crystal, symmetry, theory, remark, result
tetragonal S12A7 (Sr12Al14O33), I-4, DFT (r2SCAN), -, theoretical density 3.48 g/cm³
rhombohedral silver niobium oxide (Ag2Nb4O11), R3c, DFT (r2SCAN), elastically unstable, theoretical density 6.12 g/cm³
monoclinic NbAt4, C2/m, r²SCAN+rVV10, -, theoretical density 7.98 g/cm³; spin-orbit-corrected formation energy per atom -0.217 eV per atom; DOS(EF) (with SOC) 0.56 per eV per atom
orthorhombic strontium zinc nickel fluoride (SrZnNi2F8), Cmmm, r²SCAN+U, -, theoretical density 4.47 g/cm³